Calculations on ordered CdGeAs$_{0.5}$P$_{1.5}$ (space group C2, no. 5) with r2SCAN yield a heat of formation of -0.16 eV/atom.

With LDA, we obtain for SrIr$_3$B$_2$ (space group P6/mmm, no. 191) a heat of formation of -0.58 eV/atom.

Calculations on MgLuAlO$_4$ (space group Imma, no. 74) with OFR2 (remark: doubtful: it includes the strain energy of another functional's geometry) yield a heat of formation of -3.06 eV/atom.

With SG4, we obtain for Al$_5$Ga (space group Cmmm, no. 65) a heat of formation of 0.00 eV/atom.

With MACE-MPA-0 (machine-learned potential), we obtain for PdAgC$_2$ (space group P6$_3$/mmc, no. 194) (remark: doubtful: it relaxed to a cell whose proportions differ from the given one's by over 8%) a heat of formation of 1.58 eV/atom.

With r2SCAN, we obtain for LiZrRuSb (space group F$\bar{4}$3m, no. 216) a heat of formation of -0.72 eV/atom.

With vdW-DF2, we obtain for LaRh$_2$Pt$_3$ (space group Cmmm, no. 65) a heat of formation of -0.70 eV/atom.

Calculations on Rb4Sn3GeSb2Bi2 (space group Cm) with PBEsol yield a heat of formation of -0.27 eV/atom.